{"compound": "amorphous InGaZnO4", "system": "Ga atom (bonded to 4 O; 3.13 Å from the defect) at an O vacancy holding one H (charge -1; as H on metal; the missing O was bonded to 2 In, 1 Ga and 1 Zn; nearest metals Zn at 1.6 Å, Ga at 2.2 Å, In at 2.4 Å, Ga at 3.1 Å and In at 3.3 Å)", "method": "HSE06 on r2SCAN geometries", "remark": "such values missed their lab check; a learned potential made the glass; metals trap two of the electrons, and in HSE06 such forms are almost never as stable as charge +1", "quadrupole coupling C_Q of ⁷¹Ga [MHz]": 19.5}